DFT results

indium metal (In) (I4/mmm), body-centred tetragonal structure, in tension along [110], other stresses relaxed by DFT-r2SCAN (remark: in r2SCAN the structure is unstable, or nearly so, even before it's strained) → elastic modulus E in the small-strain limit 18.3 GPa